First-principles data

r²SCAN+rVV10 gives a neutral He interstitial in LaCoPoO6 (space group P312) (27-atom cell, from the pure elements) (remark: doubtful: it includes the strain energy of another functional's geometry) a formation energy E<sub>f</sub> of 0.60 eV.
r²SCAN gives hexagonal InSn<sub>3</sub> (space group No. 194) an average volume per atom of 26.8 Å³/atom.